Q: What does r²SCAN0 give for rhombohedral RuPt₇Pd₈F₄₈ in R3̄, no. 148?
A: The ρ_calc is 6.38 g/cm^3 and the decomposition energy (negative if stable) is 1 meV atom⁻¹.